At the HSE06 level, a substitutional cadmium impurity (Cd_Si) in silicon (Si) (charge 0, spin 1, about C3v symmetry, nucleus: Si with 3 Si at 2.33 Å and 1 Cd at 2.47 Å, 4.18 Å from the atom with the most spin) (remark: the ground state is unsure) shows a site spin magnetisation (Voronoi-cell integration) of 0.007 electrons, a PAW-sphere s spin population of the atom of -0.002 electrons and an atomic d spin population ρd (PAW sphere) of 0.003 electrons.